{"compound": "N_ad on Cp/Mo(110) with a Cp surface density of 2.3 nm⁻²", "system": "1.75 nm² of surface per periodic cell", "method": "optB88-vdW//rev-vdW-DF2", "remark": "the same calculation in rev-vdW-DF2 missed its lab check on clean surfaces; the clean surface's cell may differ in width", "change in adsorbate binding energy from the clean surface (positive = weakened, negative = strengthened) [eV]": -0.17}
{"compound": "CH₃CH₂O on Rh(111) in the presence of preadsorbed Cp (1.9 × 10¹⁴ cm⁻²)", "system": "1.57 nm² of surface per periodic cell", "method": "rev-vdW-DF2", "remark": "this method missed its lab check on clean surfaces; the clean surface's cell may differ in width", "change in adsorbate binding energy from the clean surface (positive = weakened, negative = strengthened) [eV]": 0.17}
{"compound": "Ni(CH2CHCH2)Cp adsorbed on Al/Ni-terminated NiAl(110) precovered with 12.8 Al per nm²", "system": "0.94 nm² of surface per periodic cell", "method": "optB88-vdW//rev-vdW-DF2", "remark": "the same calculation in rev-vdW-DF2 missed its lab check on clean surfaces; it binds differently on the clean surface", "change in adsorbate binding energy from the clean surface (positive = weakened, negative = strengthened) [eV]": -1.41}
{"compound": "SiH₃SiH₂SiH₂ adsorbed at 1.8 C₆H₆ nm⁻² precoverage on the Si-terminated tetragonal MoSi₂(112) surface", "system": "1.65 nm² of surface per periodic cell", "method": "r2SCAN+rVV10//rev-vdW-DF2", "remark": "the same calculation in rev-vdW-DF2 missed its lab check on clean surfaces; an adsorbed state may be short-lived; the clean surface's cell may differ in width", "change in adsorbate binding energy from the clean surface (positive = weakened, negative = strengthened) [eV]": 0.27}
{"compound": "adsorbed SiH₃SiH₂SiH₂ on Si-terminated Mo₃Si(110) carrying 7.4 pre-adsorbed Br per nm²", "system": "1.35 nm² of surface per periodic cell", "method": "rev-vdW-DF2", "remark": "this method missed its lab check on clean surfaces; an adsorbate has partly split", "change in adsorbate binding energy from the clean surface (positive = weakened, negative = strengthened) [eV]": 2.12}
{"compound": "TiCpCl3 adsorbed on Al-terminated Al3Ti(110) precovered with 7.1 CH3 per nm²", "system": "1.4 nm² of surface per periodic cell", "method": "r2SCAN+rVV10//rev-vdW-DF2", "remark": "the same calculation in rev-vdW-DF2 missed its lab check on clean surfaces; an adsorbed state may be short-lived; may include the slab's own magnetism; the layer has a lower arrangement that the search missed; the layer is metastable; it binds differently on the clean surface", "change in adsorbate binding energy from the clean surface (positive = weakened, negative = strengthened) [eV]": 0.62}
{"compound": "SiH₂CH₃ on CoSi₂(111), Si termination, precovered with 3.4 (EtCp) per nm²", "system": "1.49 nm² of surface per periodic cell", "method": "optB88-vdW//rev-vdW-DF2", "remark": "the same calculation in rev-vdW-DF2 missed its lab check on clean surfaces; the layer has a lower arrangement that the search missed; the clean surface's cell may differ in width", "change in adsorbate binding energy from the clean surface (positive = weakened, negative = strengthened) [eV]": 0.33}
{"compound": "adsorbed SiH₃N(CH₃)₂ on Si-terminated NbSi₂(101̄2) carrying 16.3 pre-adsorbed F per nm²", "system": "1.53 nm² of surface per periodic cell", "method": "optB88-vdW//rev-vdW-DF2", "remark": "the same calculation in rev-vdW-DF2 missed its lab check on clean surfaces; the surface itself rearranges; it may split as it lands; an adsorbed state may be short-lived; the layer has a lower arrangement that the search missed; may include a further rebuilding of the surface; it binds differently on the clean surface", "change in adsorbate binding energy from the clean surface (positive = weakened, negative = strengthened) [eV]": 0.83}
{"compound": "HI on Ru(0001) with 9.8 preadsorbed CO per nm²", "system": "1.02 nm² of surface per periodic cell", "method": "RPBE//rev-vdW-DF2", "remark": "the same calculation in rev-vdW-DF2 missed its lab check on clean surfaces; an adsorbed state may be short-lived", "change in adsorbate binding energy from the clean surface (positive = weakened, negative = strengthened) [eV]": 0.72}
{"compound": "Ru(tmm)(CO)3 adsorbed on Al-terminated RuAl(100) precovered with 5.0 C2H5 per nm²", "system": "1.61 nm² cell, tmm: trimethylenemethane", "method": "rev-vdW-DF2", "remark": "this method missed its lab check on clean surfaces; it binds differently on the clean surface", "change in adsorbate binding energy from the clean surface (positive = weakened, negative = strengthened) [eV]": 1.18}
{"compound": "Ir(cod)Cp adsorbed on Ir(211) precovered with 7.7 O per nm²", "system": "1.82 nm² cell, cod: 1,5-cyclooctadiene", "method": "optB88-vdW//rev-vdW-DF2", "remark": "the same calculation in rev-vdW-DF2 missed its lab check on clean surfaces; it binds differently on the clean surface", "change in adsorbate binding energy from the clean surface (positive = weakened, negative = strengthened) [eV]": 1.77}
{"compound": "SiH₂CH₃* on Si-terminated tetragonal WSi₂(112) with F* preadsorbed at 16.9 nm⁻²", "system": "1.24 nm² of surface per periodic cell", "method": "optB88-vdW//rev-vdW-DF2", "remark": "the same calculation in rev-vdW-DF2 missed its lab check on clean surfaces; the surface itself rearranges; the layer rearranges into a lower form than its reference; an adsorbed state may be short-lived; the layer has a lower arrangement that the search missed; may include a further rebuilding of the surface", "change in adsorbate binding energy from the clean surface (positive = weakened, negative = strengthened) [eV]": 1.07}
{"compound": "TaF₅/TaSi₂(101̄2) (Si termination, CH₃ precoverage 6.5 nm⁻²)", "system": "1.53 nm² of surface per periodic cell", "method": "optB88-vdW//rev-vdW-DF2", "remark": "the same calculation in rev-vdW-DF2 missed its lab check on clean surfaces; the surface itself rearranges; it binds differently on the clean surface", "change in adsorbate binding energy from the clean surface (positive = weakened, negative = strengthened) [eV]": 0.26}
{"compound": "Pt(CH3)3Cp adsorbed on Si-terminated PtSi(011) (axes b < a < c) precovered with 3.8 N(CH3)2 per nm²", "system": "1.58 nm² of surface per periodic cell", "method": "r2SCAN+rVV10//rev-vdW-DF2", "remark": "the same calculation in rev-vdW-DF2 missed its lab check on clean surfaces; it binds differently on the clean surface", "change in adsorbate binding energy from the clean surface (positive = weakened, negative = strengthened) [eV]": 0.46}
{"compound": "SiH3SiHSiH3 adsorbed on Ru/Si-terminated CsCl-type RuSi(110) precovered with 3.1 PF3 per nm²", "system": "0.97 nm² of surface per periodic cell", "method": "r2SCAN+rVV10//rev-vdW-DF2", "remark": "the same calculation in rev-vdW-DF2 missed its lab check on clean surfaces; an adsorbate has partly split; an adsorbed state may be short-lived; a bond is so stretched that an adsorbate may be little more than its pieces", "change in adsorbate binding energy from the clean surface (positive = weakened, negative = strengthened) [eV]": 1.20}
{"compound": "SiHCl3 adsorbed on Ni/Si-terminated NiSi(111) precovered with 1.9 Me-amd per nm²", "system": "1.54 nm² cell, Me-amd: N,N'-dimethylacetamidinate", "method": "RPBE//rev-vdW-DF2", "remark": "the same calculation in rev-vdW-DF2 missed its lab check on clean surfaces; the clean surface's cell may differ in width", "change in adsorbate binding energy from the clean surface (positive = weakened, negative = strengthened) [eV]": 0.10}
{"compound": "AlI₃/IrAl(110) adsorption system (Al/Ir-terminated, 2.9 PF₃/nm² preadsorbed)", "system": "1.02 nm² of surface per periodic cell", "method": "RPBE//rev-vdW-DF2", "remark": "the same calculation in rev-vdW-DF2 missed its lab check on clean surfaces; an adsorbed state may be short-lived; it may split as it lands", "change in adsorbate binding energy from the clean surface (positive = weakened, negative = strengthened) [eV]": 1.23}
{"compound": "TiI4 adsorbed on Al-terminated γ-TiAl(110) precovered with 6.6 C2H5 per nm²", "system": "1.37 nm² cell", "method": "r2SCAN+rVV10//rev-vdW-DF2", "remark": "the same calculation in rev-vdW-DF2 missed its lab check on clean surfaces; the surface itself rearranges; the energy of spin polarization is rev-vdW-DF2's; the program warned about an electronic state; may include a further rebuilding of the surface; the slab's lower magnetic state isn't used; it binds differently on the clean surface", "change in adsorbate binding energy from the clean surface (positive = weakened, negative = strengthened) [eV]": 0.26}
{"compound": "NiCp(NO) adsorbed on Ni-terminated δ-Ni2Si(100) (axes b < a < c) precovered with 13.4 Si per nm²", "system": "1.05 nm² of surface per periodic cell", "method": "RPBE//rev-vdW-DF2", "remark": "the same calculation in rev-vdW-DF2 missed its lab check on clean surfaces; an adsorbed state may be short-lived; an adsorbate's ring lies on the surface, and has nearly left its metal; it binds differently on the clean surface", "change in adsorbate binding energy from the clean surface (positive = weakened, negative = strengthened) [eV]": 0.11}
{"compound": "Si₃H₈ adsorbed on Co/Si-terminated CoSi(100) precovered with 3.2 Me-amd per nm²", "system": "1.56 nm² cell, Me-amd: N,N'-dimethylacetamidinate", "method": "rev-vdW-DF2", "remark": "this method missed its lab check on clean surfaces; it may split as it lands; an adsorbate has partly split; an adsorbed state may be short-lived; the layer has a lower arrangement that the search missed; the clean surface's cell may differ in width", "change in adsorbate binding energy from the clean surface (positive = weakened, negative = strengthened) [eV]": 2.61}
{"compound": "Ti(N(CH3)2)2Cl2 adsorbed on Si-terminated C54-TiSi2(111) precovered with 8.8 Si per nm²", "system": "1.36 nm² of surface per periodic cell", "method": "optB88-vdW//rev-vdW-DF2", "remark": "the same calculation in rev-vdW-DF2 missed its lab check on clean surfaces; it binds differently on the clean surface", "change in adsorbate binding energy from the clean surface (positive = weakened, negative = strengthened) [eV]": 0.86}
{"compound": "Al(C₂H₅)₃ on Al/Sc-terminated Al₃Sc(111) with 6.9 preadsorbed Br atoms/nm²", "system": "1.16 nm² of surface per periodic cell", "method": "optB88-vdW//rev-vdW-DF2", "remark": "the same calculation in rev-vdW-DF2 missed its lab check on clean surfaces; it binds differently on the clean surface", "change in adsorbate binding energy from the clean surface (positive = weakened, negative = strengthened) [eV]": 0.67}